DFT results

Calculations on a Fe atom occupying a Sc lattice site (Fe_Sc) in Al3Sc (Pm-3m) with DFT-PBEsol (remark: not checked against measurements) yield a defect formation energy relative to the lowest-energy Fe site at the Al-rich limit where a native defect becomes spontaneous of 0.00 eV, a defect formation energy relative to the lowest-energy Fe site at the Sc-rich limit where a native defect becomes spontaneous of 2.70 eV and a formation energy relative to the most stable Fe site, at the midpoint of the chemical potential range of 1.01 eV.